DFT results

When N (P42/mnm, no. 136) is calculated with DFT-LDA, the average electron effective mass is 1.33 m_0.
We ran r²SCAN+D3(BJ) on ε-TeI4 ((001)-plane biaxial strain: -2.4%) and found that its average electron effective mass is 1.00 m_0.
As measured, unstrained GaN (zincblende, F-43m) has an electron mass of 0.15 m_e (band edge). When cubic GaN (-1.6% [110] uniaxial strain) is calculated with HSE06 hybrid DFT, the average electron effective mass is 0.20 m_0.
We ran DFT (PBEsol) on BiInCs2I6 (R3, no. 146) (+2.25% [1-100]/[0001] shear strain) (remark: doubtful: the cells may differ in a second way, such as a distortion that only some of them made, so their differences needn't come from the stated change) and found that its average electron effective mass is 0.09 m_0.
We ran DFT (PBEsol) on In2Sc3YN6 (Amm2, no. 38) and found that its average electron effective mass is 0.38 m_0.
When pyrochlore Pt2Lu2O7 is calculated with DFT (PBEsol), the average electron effective mass is 1.12 m_0.
We ran r²SCAN+D3(BJ) on CuCN (R3m, no. 160) and found that its average electron effective mass is 0.51 m_0.
We ran HSE06 hybrid DFT on LiGaSe2 (P-4m2) and found that its average electron effective mass is 0.19 m_0.
When C18H12N4 (P-1, no. 2) is calculated with r²SCAN+rVV10, the average electron effective mass is 1.65 m_0.
When ordered Mg0.4Hg0.4Zn0.2Te (I-4m2, no. 119) is calculated with mTASK, the average electron effective mass is 0.17 m_0.
We ran mBJ on Y2TaNbO8 (P2) and found that its average electron effective mass is 3.44 m_0.
We ran AM05 on ordered Cd0.75Hg0.25S (Amm2, no. 38) ((010)-plane biaxial strain: +1.5%) and found that its average electron effective mass is 0.09 m_0.
We ran r2SCAN meta-GGA on PbZn6S7 (R3m) and found that its average electron effective mass is 1.09 m_0.
When PbBa4O5 (I4/m, no. 87) is calculated with HSE06 hybrid DFT (remark: doubtful), the average electron effective mass is 0.58 m_0.
We ran rev-vdW-DF2 on SnLi2Br6 (P-31m, no. 162) and found that its average electron effective mass is 0.43 m_0.
When Al4In2As3P3 (P3m1, no. 156) ((0001)-plane biaxial strain: -0.75%) is calculated with DFT (PBEsol), the average electron effective mass is 0.33 m_0.
When AlB4N5 (I-4m2, no. 119) ((100)-plane biaxial strain: -1%) is calculated with GFN1-xTB (tight binding) (remark: doubtful), the average electron effective mass is 2.19 m_0.
Experiment gives SnSe2 (P-3m1) an electron mass of 0.4 m_e (single crystal, effective mass, n-type, uncertainty 0.2). When 1T-SnSe2 ((10-10)-plane biaxial strain: +0.75%) is calculated with DFT-LDA, the average electron effective mass is 0.35 m_0.
When Li2SrGeSe4 (I-42m) (at 2 GPa) is calculated with DFT-LDA, the average electron effective mass is 0.33 m_0.
We ran r²SCAN+D3(BJ) on BiNa2SbO4 (C2, no. 5) and found that its average electron effective mass is 0.40 m_0.
We ran r2SCAN meta-GGA on Al4In3P4As3 (R3m, no. 160) (at 6 gigapascals) and found that its average electron effective mass is 0.34 m_0.
When ordered Na0.5Li0.5NbS2 (P-3m1, no. 164) is calculated with DFT (PBEsol), the average electron effective mass is 0.55 m_0.
We ran rVV10 on C5H5FIN (P21/m, no. 11) (remark: doubtful) and found that its average electron effective mass is 2.02 m_0.
When AlGa2As2P (P3m1, no. 156) is calculated with WC, the average electron effective mass is 0.11 m_0.
We ran mBJ on RhBiSe (P213) (at 3 GPa) (remark: doubtful) and found that its average electron effective mass is 1.71 m_0.
We ran rSCAN on CoLiCs2C6N6 (Fm-3m, no. 225) (remark: doubtful) and found that its average electron effective mass is 6.40 m_0.
When BiAgNa2S4 (P-42c, no. 112) (P-4 configuration, 67% heteroatomic pairs) is calculated with GAM (remark: doubtful: the gap is so narrow that the bands may be inverted), the average electron effective mass is 0.70 m_0.
When LiHTe (Pmc21) (+0.75% biaxial strain in the (100) plane) is calculated with LAK (remark: doubtful), the average electron effective mass is 0.47 m_0.
When BaSiO3 (R-3m, no. 166) (+1.5% (0001) biaxial strain, out-of-plane dimension fixed) is calculated with r2SCAN meta-GGA, the average electron effective mass is 0.41 m_0.
When Zn2SrO3 (Immm, no. 71) is calculated with WC, the average electron effective mass is 0.27 m_0.
When C6H5IN2 (P-1, no. 2) is calculated with r²SCAN+D4 (remark: doubtful), the average electron effective mass is 4.38 m_0.
We ran DFT (PBEsol) on Ag2RaSiS4 (I222, no. 23) (+2.4% [010]/[001] shear strain) and found that its average electron effective mass is 0.25 m_0.